Computed values

Na2BaNb4O8 (P6_3/mmc) by r²SCAN+rVV10 → G 71 GPa, Young's modulus 186 GPa
Ba3PdO4 (Pnma) by r²SCAN+rVV10 → G 25 GPa, Young's modulus 68 GPa
CsLi2Tl2ScF8 (P-3m1) by r²SCAN → G 15 GPa, Young's modulus 41 GPa
Hf2Ta2CN3 (R-3m) by r²SCAN → G 172 GPa, Young's modulus 432 GPa
TlGaO2 (P212121) by r²SCAN+rVV10 → G 26.4 GPa, Young's modulus 70.8 GPa
Zr2S (P63/mmc) by r²SCAN → G 67 GPa, Young's modulus 172 GPa
orthorhombic BeSiN2 (Pna21) by r²SCAN → G 188 GPa, Young's modulus 446 GPa
KSbO3 (Cmcm) by r²SCAN → G 61 GPa, Young's modulus 152 GPa